DFT results

| Crystal | Space group | Theory | Result | experiment |
|---|---|---|---|---|
| triclinic Zn2LiCsBr6 | P1, #1 | r2SCAN+rVV10 | mass density 4.15 g cm⁻³; formation energy ΔEcp relative to the most competing phases -11 meV atom⁻¹; cohesive energy per atom 2.87 eV/atom | - |
| orthorhombic Ge2Se3 | Cmcm, #63 | r2SCAN+rVV10 | mass density 4.55 g cm⁻³; formation energy ΔEcp relative to the most competing phases 28 meV atom⁻¹; cohesive energy per atom 3.48 eV/atom | - |
| Mn3Al4Ge2 | C2 | DFT (r2SCAN) | mass density 5.43 g cm⁻³; formation energy ΔEcp relative to the most competing phases 97 meV atom⁻¹; cohesive energy per atom 3.67 eV/atom; total density of states (TDOS) at EF 0.37 per eV per atom | - |
| orthorhombic BeZrSi | Pnma, #62 | DFT (r2SCAN) | mass density 4.96 g cm⁻³; cohesive energy per atom 5.40 eV/atom; total density of states (TDOS) at EF 0.209 per eV per atom | BeZrSi (filled NiAs type, P63/mmc): density = 4.95 g/cm³ (X-ray diffraction) |
| orthorhombic Hf3S4 | Pnnm, #58 | DFT (r2SCAN) | mass density 8.36 g cm⁻³; formation energy ΔEcp relative to the most competing phases 54 meV atom⁻¹; total density of states (TDOS) at EF 0.18 per eV per atom | - |
| monoclinic AlGaO3 | Cc, #9 | DFT (r2SCAN) | mass density 3.49 g cm⁻³; formation energy ΔEcp relative to the most competing phases 103 meV atom⁻¹; cohesive energy per atom 5.56 eV/atom | - |
| orthorhombic Be2ScB | Cmcm, #63 | DFT (r2SCAN) | mass density 2.84 g cm⁻³; formation energy ΔEcp relative to the most competing phases 141 meV atom⁻¹; cohesive energy per atom 4.78 eV/atom; total density of states (TDOS) at EF 0.30 per eV per atom | - |
| CsHgSb | C2/m | r2SCAN+rVV10 | mass density 5.62 g cm⁻³; formation energy ΔEcp relative to the most competing phases 107 meV atom⁻¹; cohesive energy per atom 1.80 eV/atom | - |